DFT results

Cs2UBr6 [Fm-3m]
functional: rVV10+U
magnetic moment: 0.22 μB/atom

Ti2SiAsTe2 [P-4m2], sheet, 3 layers
functional: r2SCAN-L
density of states within about 0.2 eV of the Fermi level: 0.348 states/eV per atom

Bi₂TaNbO₈ [P2]
functional: PBEsol
formation energy: -2.27 eV/atom

CuIrS2, (11-20) film, about 14 Å thick (on the ordered crystal's own axes)
functional: r²SCAN
ionization potential: 5.35 eV

Sc₃In₂GaN₆ [Pm], Cd_Sc center (site 3 of 3), 1 in every 12 substituted
functional: r2SCAN+rVV10
remark: doubtful: the moment doesn't fit the electron count, so bands are partly filled on this k-mesh
net spin moment of the cell: 0.796 μB
largest spin moment on one atom: 0.130 μB

ramsdellite-type TiO₂, Na_Ti center, 1 in every 8 substituted
functional: r²SCAN
substitution energy: 10.65 eV

Sc₄RuZn [P4/mmm], Ru_Sc× center (4-fold site), supercell size: 24 atoms
functional: r²SCAN
remark: doubtful: the moment doesn't fit the electron count, so bands are partly filled on this k-mesh
net spin moment of the cell: 1.77 μB
largest spin moment on one atom: 0.747 μB

MgScGa [Pnma], (001) surface, 4.1 Å thick film
functional: BEEF-vdW
work function: 3.68 eV

YGaAl₂ [P4/mmm], Yᵢ× center, supercell size: 32 atoms
functional: r²SCAN
density of states within about 0.4 eV of the Fermi level: 0.395 states/eV per atom

In₅As₂Sb₃ [Cm], Se_Sb center (site 2 of 3), 1 in every 9 substituted
functional: r2SCAN+rVV10
remark: doubtful
substitution energy: -0.52 eV

LiO2Cl, Br substituting for Cl in a sheet, 1 in 8
functional: HSEsol
remark: doubtful
electron affinity: 1.39 eV

Ag₅InF₈ [C2/m], Agᵢ× center, relative to the pure elements, supercell of 28 atoms
functional: r²SCAN
remark: doubtful: the cells may differ in a second way, such as a distortion that only some of them made, so their differences needn't come from the stated change
formation energy: 0.24 eV